## CrK₂O₃ (C2/c, monoclinic)
r²SCAN+U shifted to the HSE06 gap results
refractive index at long wavelengths: 1.82
electronic permittivity: 3.30
refractive index at 589 nm: 1.86
birefringence at long wavelengths: 0.141
birefringence at 589 nm: 0.159
Abbe number: 28

## Cr₂GeK₂S₆ (C2/m, monoclinic)
r²SCAN shifted to the HSE06 gap results
refractive index at long wavelengths: 2.51
electronic permittivity: 6.28
refractive index at 589 nm: 2.78
birefringence at long wavelengths: 0.340
birefringence at 589 nm: 0.559
onset of direct absorption at 1 per μm: 2.42 eV

## O₆PbSe₂ (P2₁/c, monoclinic)
r²SCAN shifted to the HSE06 gap results
refractive index at long wavelengths: 2.00
electronic permittivity: 4.00
refractive index at 589 nm: 2.10
birefringence at long wavelengths: 0.130
birefringence at 589 nm: 0.135
Abbe number: 12

## Ba₂CeP₄Th (P2/m, monoclinic)
r²SCAN+rVV10 shifted to the HSE06 gap results
refractive index at long wavelengths: 3.56
electronic permittivity: 12.6
refractive index at 589 nm: 2.83
birefringence at long wavelengths: 0.301
birefringence at 589 nm: 0.129
onset of direct absorption at 1 per μm: 0.98 eV

## Ba₃Ge₂O₈Sn (P3̄m1, trigonal)
r²SCAN shifted to the HSE06 gap results
refractive index at long wavelengths: 2.00
electronic permittivity: 4.00
refractive index at 589 nm: 2.07
birefringence at long wavelengths: 0.065
birefringence at 589 nm: 0.054
Abbe number: 18

## AgNdSSe₂Sr (Cmcm, orthorhombic)
r²SCAN+rVV10 shifted to the HSE06 gap results
refractive index at long wavelengths: 2.57
electronic permittivity: 6.60
refractive index at 589 nm: 2.78
birefringence at long wavelengths: 0.064
birefringence at 589 nm: 0.100
onset of direct absorption at 1 per μm: 2.58 eV

## K2LiPdF6 (I4/mmm)
r²SCAN shifted to the HSE06 gap results
refractive index at long wavelengths: 1.60
electronic permittivity: 2.55
refractive index at 589 nm: 1.63
birefringence at long wavelengths: 0.032
birefringence at 589 nm: 0.027
onset of direct absorption at 1 per μm: 3.30 eV

## CsAgZnCl4 (P21/m)
r²SCAN+rVV10 shifted to the HSE06 gap results
refractive index at long wavelengths: 1.76
electronic permittivity: 3.09
refractive index at 589 nm: 1.79
birefringence at long wavelengths: 0.034
birefringence at 589 nm: 0.035
Abbe number: 42

## Rb₄S₁₁Ta₂ (Pca2₁, orthorhombic)
r²SCAN+rVV10 shifted to the HSE06 gap results
refractive index at long wavelengths: 2.21
electronic permittivity: 4.88
refractive index at 589 nm: 2.35
birefringence at long wavelengths: 0.075
birefringence at 589 nm: 0.096
onset of direct absorption at 1 per μm: 2.74 eV

## Ba₂CdPuS₅ (Cmc2₁, orthorhombic)
r²SCAN+rVV10 shifted to the HSE06 gap results
refractive index at long wavelengths: 2.48
electronic permittivity: 6.13
refractive index at 589 nm: 2.62
birefringence at long wavelengths: 0.178
birefringence at 589 nm: 0.332
onset of direct absorption at 1 per μm: 1.65 eV

## Nd3S2Cl5 (P21/c)
r²SCAN+rVV10 shifted to the HSE06 gap results
refractive index at long wavelengths: 2.11
electronic permittivity: 4.46
refractive index at 589 nm: 2.18
birefringence at long wavelengths: 0.072
birefringence at 589 nm: 0.085
Abbe number: 23

## BiLa₃Se₆ (Cmc2₁, orthorhombic)
r²SCAN shifted to the HSE06 gap+SOC results
refractive index at long wavelengths: 2.86
electronic permittivity: 8.17
refractive index at 589 nm: 3.18
birefringence at long wavelengths: 0.277
birefringence at 589 nm: 0.764
onset of direct absorption at 1 per μm: 1.74 eV

## AlF₅Ge (Immm, orthorhombic)
r²SCAN shifted to the HSE06 gap results
refractive index at long wavelengths: 1.57
electronic permittivity: 2.46
refractive index at 589 nm: 1.59
birefringence at long wavelengths: 0.028
birefringence at 589 nm: 0.033
Abbe number: 40

## RbCmPo₂ (R3̄m, rhombohedral)
r²SCAN+rVV10 shifted to the HSE06 gap results
refractive index at long wavelengths: 2.70
electronic permittivity: 7.30
refractive index at 589 nm: 3.33
birefringence at long wavelengths: 0.253
birefringence at 589 nm: 0.725
onset of direct absorption at 1 per μm: 1.84 eV

## Br₈CsLaZn₂ (R3̄, rhombohedral)
r²SCAN+rVV10 shifted to the HSE06 gap results
refractive index at long wavelengths: 1.84
electronic permittivity: 3.40
refractive index at 589 nm: 1.88
birefringence at long wavelengths: 0.017
birefringence at 589 nm: 0.020
Abbe number: 30

## FrAgF4 (Immm)
r²SCAN shifted to the HSE06 gap results
refractive index at long wavelengths: 1.71
electronic permittivity: 2.93
refractive index at 589 nm: 1.75
birefringence at long wavelengths: 0.305
birefringence at 589 nm: 0.350
Abbe number: 23